{"formula": "cubic perovskite CsPbBr3", "xc": "PBE+D3(BJ)", "calculated band gap Eg [eV]": 1.54}
{"formula": "Br6 Cs2 Sn1", "sg": "Fm-3m, #225", "xc": "DFT (LDA)", "calculated minimum direct band gap [eV]": 0.847}